Simulation summary

HSE06 with spin–orbit coupling predicts that electron carriers in PtAu2F6 in P21/c, No. 14 has a thermoelectric power (TEP) at 900 K with doping of 1e+18 per cubic centimetre of -764 uV/K, a thermoelectric power (TEP) at 900 K with doping of 1e+19 per cubic centimetre of -573 uV/K, a thermoelectric power (TEP) at 900 K with doping of 1e+20 per cubic centimetre of -375 uV/K and a thermoelectric power (TEP) at 900 K with doping of 1e+21 per cubic centimetre of -181 uV/K. HSE06 with spin–orbit coupling gives electron carriers in B2 BaTe a thermoelectric power (TEP) at 900 K with doping of 1e+18 per cubic centimetre of -608 uV/K, a thermoelectric power (TEP) at 900 K with doping of 1e+19 per cubic centimetre of -412 uV/K, a thermoelectric power (TEP) at 900 K with doping of 1e+20 per cubic centimetre of -226 uV/K and a thermoelectric power (TEP) at 900 K with doping of 1e+21 per cubic centimetre of -98 uV/K.